Simulation summary

PBEsol at r2SCAN's lattice predicts that O_i in monoclinic InGaZnO4 in P2/m (row-ordered Ga/Zn, charge state -2, C1 symmetry) (remark: the defect has a further local mode, which wasn't calculated; may depend on the cell's size and k-points) has an oxygen–gallium bond distance in the defect center of 1.870 Å.